Computed values

formula  space group  case  method  remark  result  experiment
AuI2Rb  #194  -  optB86b-vdW  -  atomic volume 58.2 Å^3/atom  -
CuNi2Pb  #139  -  HSE06  -  atomic volume 13.8 Å^3/atom  -
Cl4Li3Na  #44  -  PBEsol  -  shear sound speed (polycrystalline) 2.006 km s⁻¹; Debye temperature Θ_D from the average sound velocity 243.5 K  -
ilmenite-type magnesium metasilicate  -  -  PBEsol+D3(BJ)  doubtful: it includes the strain energy of another functional's geometry  enthalpy of formation -2.87 eV per atom  formation enthalpy -1486.6 kJ/mol (ilmenite, 298 K)
BrClH2O2PbSr  #8  +1% uniaxial strain along [100]  PET-OMat-S (machine-learned potential)  -  strain energy 0.147 meV per atom; applied uniaxial stress (σ > 0 for tension) 0.225 GPa  -
TiZr4S3Se7  P3m1  -  HSE12s  -  calculated E_gap 0.79 eV  -
C6Si5V  #156  -  PBEsol  without LO-TO splitting  highest Γ-point phonon frequency 893 1/cm  -
SnGeAs2  I-42d  on the lattice of ZnGeAs2  PET-OMAD-S (machine-learned potential)  without LO-TO splitting  highest Γ-point phonon frequency 283 1/cm  -
Cd2PbS2Se  #36  -  PET-MAD-S 1.6 (machine-learned potential)  -  enthalpy of formation -0.70 eV per atom  -
AuCuPd2V6  #38  -  r2SCAN  -  atomic volume 13.8 Å^3/atom  -
Ir2O8TaV  #71  -1% biaxial strain in the (001) plane  PBEsol  -  atomic volume 10.5 Å^3/atom  -
Al3BiInP3  #156  -  HSEsol  without LO-TO splitting  highest Γ-point phonon frequency 456 1/cm  -